Simulation summary

formula; space group; case; method; remark; result
HfPt2S3Se3; Cm; sheet, 2 layers; rVV10; doubtful; EA 5.20 eV
trigonal SrLaAg2Ge2; P-3m1, no. 164; (11-20) facet, 6.8 Å film; PBEsol; -; work function φ 3.71 eV